DFT results

| Crystal | Space group | System | Theory | Remark | Result |
|---|---|---|---|---|---|
| ZrO₂ glass | - | one Kr atom, energetically preferred site in one glass model, centered 1.62 Å from the nearest atom of the unperturbed network, closest approach Kr–O at 2.70 Å | r2SCAN on r2SCAN+rVV10 geometries | not checked against measurements; a learned potential made the glass; bonds of the glass change | solution energy (from the free gas, negative if bound) 2.89 eV |
| NiAl | Pm-3m | Pt_Ni | RPBE on r2SCAN geometries | not checked against measurements | solution energy (against bulk Pt and bulk Ni) -0.53 eV |
| hydrogenated amorphous silicon carbide (SiC:H) with 42% H (modelled as Si40C44H60) | - | one Ne atom, at one cell's lowest site, centred 2.37 Å from the nearest atom of the undisturbed glass, closest contact Ne to H 2.42 Å | rev-vdW-DF2 on r2SCAN+rVV10 geometries | not checked against measurements; the glass is a bond-switching model | solution energy (from the free gas, negative if bound) -0.04 eV |
| an extra Ru atom in amorphous Ti42Si8N50 | - | relaxed from the largest voids, mean over sites | r2SCAN meta-GGA | not checked against measurements; a learned potential made the glass | solution energy (against bulk Ru) 0.71 eV |
| Al3Sc | Pm-3m | He trapped at a vacancy of Sc, He next to 12 Al, including the vacancy's formation, He taken from He gas, removed Sc referred to the pure element | r2SCAN meta-GGA | not checked against measurements | solution energy (without zero-point energy) 3.26 eV; solution energy (with zero-point energy) 3.33 eV |
| amorphous SiOCN with 11% H (modelled as Si40O40N18C10H14) | - | one NH3 molecule, at one cell's lowest site, centred 2.18 Å from the nearest atom of the undisturbed glass, closest contact N to H 2.12 Å | r2SCAN+rVV10 | not checked against measurements; the glass is a bond-switching model | solution energy (from the free gas, negative if bound) -0.65 eV; zero-point correction to the solution energy 0.06 eV |
| amorphous Si3N4 | - | one Ne atom, at one cell's lowest site, centred 2.43 Å from the nearest atom of the undisturbed glass, closest contact Ne to N 2.50 Å | r2SCAN on r2SCAN+rVV10 geometries | not checked against measurements; a learned potential made the glass | solution energy (from the free gas, negative if bound) 0.41 eV |
| MoSi₂ | I4/mmm | Ti_Mo, Δμi ≤ 0 and vacancy E_f ≥ 0 as the only bounds on the rich limits, no limits from other compounds | RPBE on r2SCAN geometries | not checked against measurements; may not be converged with the cell's size | solution energy (Mo-rich, Ti from bulk Ti) 0.34 eV; solution energy (Si-rich, Ti from bulk Ti) -1.04 eV |
| interstitially incorporated Au in amorphous TaN | - | largest interstitial voids as initial sites, relaxed, arithmetic mean over sites | PBEsol on r2SCAN geometries | not checked against measurements; a learned potential made the glass | solution energy (against bulk Au) 0.45 eV |
| RuAl | Pm-3m | Si_Ru | r2SCAN meta-GGA | not checked against measurements | solution energy (against bulk Si and bulk Ru) 0.63 eV |
| interstitially incorporated Ir in amorphous HfSiO₄ | - | charge state q = +2, electron chemical potential at midgap, average over the cells' most stable sites | r2SCAN+rVV10 on r2SCAN geometries | not checked against measurements; a learned potential made the glass | solution energy (against bulk Ir) 4.23 eV; solution energy (against a free Ir atom) -3.34 eV |
| TaN | P-62m | V_N–Cl complex, Cl coordinated by 5 Ta and 4 N, vacancy formation energy included, Cl from HCl releasing H₂, removed N referenced to elemental N | r2SCAN+rVV10 on rescaled r2SCAN geometries | not checked against measurements | solution energy (without zero-point energy) 7.70 eV; solution energy (with zero-point energy from r2SCAN) 7.73 eV |
| CoSi₂ | Fm-3m | Geᵢ | r2SCAN meta-GGA | not checked against measurements; a lower, disordered structure isn't counted; it pushes an atom of Co off its site | solution energy (against bulk Ge) 2.05 eV |
| interstitially incorporated Re in amorphous Ta₄N₅ | - | largest interstitial voids as initial sites, relaxed, arithmetic mean over sites | RPBE on r2SCAN geometries | not checked against measurements; a learned potential made the glass; the glass settled further at some sites | solution energy (against bulk Re) 1.78 eV |
| SiO₂ glass | - | one CO molecule, energetically preferred site in one glass model, centered 3.07 Å from the nearest atom of the unperturbed network, closest approach C–O at 3.04 Å | PBE0-D3(BJ) on r2SCAN+rVV10 geometries | not checked against measurements; a learned potential made the glass | solution energy (from the free gas, negative if bound) -0.30 eV |
| NbB₂ | P6/mmm | Co_B | r2SCAN meta-GGA | not checked against measurements; the ideal crystal is unstable in this method | solution energy (against bulk Co and bulk B) 0.19 eV |